Calculated properties

r2SCAN predicts that Mn on Rh's site in Rh in Fm-3m (108-site supercell) (remark: this functional magnetizes the host in some of these cells, perhaps spuriously) has a Mn magnetic moment of 3.72 μ_B.
PBEsol predicts that the Mn impurity on the (110) surface of W in Im$\bar{3}$m, cubic (surface: vicinal (5 4 $\bar{1}$) (no reconstruction), step-edge direction: [1$\bar{1}$1], terrace width: 11.6 Å, coverage: 1 Mn per 8.2 Å of step, Mn site: terrace adatom) has a Mn magnetic moment of 3.3 μ_B.
r2SCAN predicts that interstitial O paired with Mn substituting for Cu in Cu in Fm$\bar{3}$m, cubic (supercell of 108 sites, pair distance 3.05 Å, 3 shared host neighbours, O with 6 neighbouring Cu) has a Mn magnetic moment of 3.98 μ_B and an O magnetic moment of 0.02 μ_B.
RPBE on r²SCAN geometries predicts that Mn migration by the vacancy mechanism in Mo2C in Pbcn (on Mo's site, paired with a vacancy of Mo, axes a < c < b) has a m_Mn at the TS of 2.69 μ_B.
r²SCAN (VASP) gives Mn on In's site at the coherent twin boundary on (111) in InP in F-43m (a rotation twin, charge -1) (remark: a relaxation didn't converge) a magnetic moment of the manganese atom on the lattice site closest to the fault of 4.24 μ_B and a local magnetic moment on Mn in the bulk-like region away from the fault of 4.23 μ_B.